Computed values

DFT-r2SCAN predicts that AsS [Fm-3m] (at 4.5 GPa) (remark: doubtful: it includes the strain energy of another functional's geometry) has an enthalpy relative to the C2/c structure of 309.1 meV/atom.